RhLa2CaS6 (R-3, no. 148)
functional: TM
remark: doubtful: it includes the strain energy of another functional's geometry
ΔH_f: -1.58 eV/atom

LuNaO2 (R-3m, no. 166)
functional: HSE
remark: doubtful: it includes the strain energy of another functional's geometry
ΔH_f: -2.92 eV/atom